Computed values

Within DFT-LDA, Sc2CuAg (P4/mmm) (remark: doubtful: the cell and its end members may not have kept one structure) is found to have an energy of mixing from ScAg and ScCu in the Pm-3m structure of 27.77 meV/atom.